According to r²SCAN, Mn6 Nb1 W1 in P4/mmm has a maximum magnetic moment on an individual atom of 3.73 μB, a magnetisation μ_0M of 0.29 T, a spin polarization ratio at the Fermi energy (absolute value) of 26 % and a magnetic energy difference ΔE = E_other − E_FM (lowest-energy other order) of -74 meV per magnetic atom.
At the r²SCAN level, Dy2 Eu3 Si3 in P4/mmm (remark: 4f moments left out; the magnetic order is undecided) shows a maximum magnetic moment on an individual atom of 6.76 μB, a magnetisation μ_0M of 0.00 T, a spin polarization ratio at the Fermi energy (absolute value) of 0.00 % and a magnetic energy difference ΔE = E_other − E_FM (lowest-energy other order) of -22 meV per magnetic atom.
At the r²SCAN level, Al4 B14 Cr14 Ni3 in Cmmm shows a maximum magnetic moment on an individual atom of 0.70 μB, a magnetisation μ_0M of 0.00 T, a spin polarization ratio at the Fermi energy (absolute value) of 0.00 % and a magnetic energy difference ΔE = E_other − E_FM (lowest-energy other order) of -4 meV per magnetic atom.
At the r²SCAN level, FePdAl2 in Pm-3m (remark: the magnetic order is undecided) shows a maximum magnetic moment on an individual atom of 1.30 μB, a magnetisation μ_0M of 0.09 T, a spin polarization ratio at the Fermi energy (absolute value) of 6 % and a magnetic energy difference ΔE = E_other − E_FM (lowest-energy other order) of -143 meV per magnetic atom.